Computed values

[ωB97M-V//r2SCAN+rVV10] Ta(NMe2)5 adsorbed on bare GaN(10-10), coverage 0.55 × 10¹⁴ cm⁻², molecular state (remark: not checked against measurements; at best metastable, as a reacted form is lower in r2SCAN+rVV10): adsorption energy (negative if bound) = -2.78 eV
[optB88-vdW//rev-vdW-DF2] Rh(hfac)(CO)2 adsorbed on Rh(111) precovered with 5.7 NH per nm², 1.57 nm² cell, hfac: hexafluoroacetylacetonate (remark: the same calculation in rev-vdW-DF2 missed its lab check on clean surfaces): adsorption energy (negative if bound) = -2.93 eV, change in adsorption energy from the clean surface (positive if weaker) = 0.48 eV
[optB88-vdW//rev-vdW-DF2] RuCl4 adsorbed on an aluminum-terminated RuAl(100) slab precovered with 5.6 chlorine atoms per nm², cell cross-section 1.07 nm^2 (remark: the same calculation in rev-vdW-DF2 missed its lab check on clean surfaces; the search may have missed a lower arrangement of the layer): adsorption energy (negative if bound) = -4.96 eV, change in adsorption energy from the clean surface (positive if weaker) = 1.98 eV
[optB88-vdW//rev-vdW-DF2] Ni(iPr-amd)2 adsorbed on Ni/Si-terminated NiSi(111) precovered with 1.3 N(CH3)2 per nm², 1.54 nm² cell, iPr-amd: N,N'-diisopropylacetamidinate (remark: the same calculation in rev-vdW-DF2 missed its lab check on clean surfaces; the layer rearranges into a higher form than its reference, and a lower one may exist): adsorption energy (negative if bound) = -3.24 eV, change in adsorption energy from the clean surface (positive if weaker) = 0.56 eV
[rev-vdW-DF2] O3(ads) on clean Ru(10-10), coverage 1.09 × 10¹⁴ cm⁻², molecular state (remark: the same calculation in r2SCAN+rVV10 missed its lab check; at best metastable, as a reacted form is lower in r2SCAN+rVV10): adsorption energy (negative if bound) = -3.86 eV
[RPBE//rev-vdW-DF2] HCN on η2-CuAl(001), Al/Cu termination, axes chosen so that b < c < a (remark: the same calculation in rev-vdW-DF2 missed its lab check): adsorption energy (negative if bound) = -0.89 eV, formation energy (against CH4(g), NH3(g) and H2(g)) = 2.31 eV
[rev-vdW-DF2] MoHCp(CO)3 adsorbed on Mo(110) precovered with 9.1 NH per nm², cell cross-section 1.75 nm^2 (remark: this method missed its lab check on clean surfaces; an adsorbed state may be short-lived; it may split as it lands; the layer has a lower arrangement that the search missed): adsorption energy (negative if bound) = -4.28 eV, change in adsorption energy from the clean surface (positive if weaker) = 1.19 eV
[rev-vdW-DF2//r2SCAN+rVV10] AlEt3 adsorbed on fluorinated bixbyite In2O3(111), with 3.4 bridging F per nm², coverage 0.56 × 10¹⁴ cm⁻², molecular state (remark: not checked against measurements; counts from the monomer, though the vapour can be largely dimers; at best metastable, as a reacted form is lower in r2SCAN+rVV10): adsorption energy (negative if bound) = -1.81 eV
[rev-vdW-DF2] adsorbed atomic Br on Al-terminated Al3Ti(110) precovered with Al(CH3) at 5.7 × 10¹⁴ cm⁻², cell cross-section 1.4 nm^2 (remark: this method missed its lab check on clean surfaces; an adsorbed state may be short-lived; the layer has a lower arrangement that the search missed; the search may have missed a lower arrangement of the layer): adsorption energy (negative if bound) = -3.28 eV, change in adsorption energy from the clean surface (positive if weaker) = -0.06 eV
[RPBE-D3//r2SCAN+rVV10] OH adsorbed on α-cristobalite SiO2(101) with 4.9 NH2 per nm², coverage 0.61 per nm², intact (remark: not checked against measurements; the surface is metastable, as it has a lower form; at best metastable, as a reacted form is lower in r2SCAN+rVV10): adsorption energy (negative if bound) = -0.45 eV
[rev-vdW-DF2//r2SCAN+rVV10] SiH3(NMe2) adsorbed on diamond(111), with one H on each top C atom, coverage 1.14 × 10¹⁴ cm⁻², molecular state (remark: not checked against measurements): adsorption energy (negative if bound) = -0.37 eV
[r2SCAN+rVV10//rev-vdW-DF2] SiCl4 on Si-terminated NbSi2(10-12) with 6.5 preadsorbed CH3 per nm², cell cross-section 1.53 nm^2 (remark: the same calculation in rev-vdW-DF2 missed its lab check on clean surfaces; the surface itself rearranges; may include a further rebuilding of the surface): adsorption energy (negative if bound) = -0.39 eV, change in adsorption energy from the clean surface (positive if weaker) = 0.03 eV